Within r2SCAN-L, SiTi₅ (R32, no. 155) is found to have a N(E) within ~0.4 eV of EF of 0.947 states/eV per atom.

A 2D form of ClOV (Pmmn, no. 59) (1 layer) was studied in DFT-HSE06, where its total magnetic moment per atom equals 0.67 μ_B/atom.

A (110)-oriented surface of AgCuSn (F4̄3m, no. 216) (10.7 Å film) was studied in DFT-r2SCAN, where its surface formation energy equals 0.90 J m⁻².

Within DFT (LDA), the (110) surface of MnCu2Al Heusler alloy (Fm-3m) (4.1 Å film) (remark: doubtful: it includes the strain energy of another functional's geometry) is found to have a surface formation energy of 1.88 J m⁻².

A (112̄0)-oriented surface of AsMnRh (P6₃mc, no. 186) (8.1 Å film) was studied in DFT-PBEsol, where its surface formation energy equals 1.42 J m⁻².

Within r2SCAN+D3(BJ), a 2D form of As₃BiS₆ (P2₁/m, no. 11) (2 layers) is found to have a mean nearest-neighbor separation of 2.388 Å, a vertical distance between the top and bottom atoms of 18.93 Å and a mean interlayer spacing ⟨d⟩ of 9.372 Å.

Within DFT-PBEsol, a (100)-oriented surface of Ga₂IrTi₅ (I4/mmm, no. 139) (4.5 Å film) is found to have a calculated energy band gap of 0.00 eV.

Within DFT-PBEsol, In₃Ti₂ (P4/m, no. 83) is found to have a formation enthalpy of -0.18 eV per atom.